Simulation summary

r2SCAN+rVV10 predicts that As1 P3 Pb4 [P-3] has a B0 of 27 GPa. DFT-PBEsol predicts that Hf2Ti3NbC2N4 [P-3m1] has a B0 of 280 GPa. r2SCAN+rVV10 gives Cu1 Rb1 S3 Te1 [Pmn2_1] a B0 of 22 GPa. DFT-r2SCAN predicts that Ba2 In1 Na1 Te3 [R3m] has a B0 of 15 GPa. DFT-r2SCAN predicts that Cu1 Fe1 Ni6 [Fm-3m] has a B0 of 207 GPa. DFT-r2SCAN gives DyNiSn [Pnma] a B0 of 98 GPa. DFT-r2SCAN predicts that C1 Mg2 [P4_2/mnm] has a B0 of 86 GPa. As measured, C1 Mg2 (cubic, Fm-3m) has a bulk modulus of 87 GPa. DFT-r2SCAN predicts that Cs4 O4 Sn1 [P2_1/c] has a B0 of 26 GPa.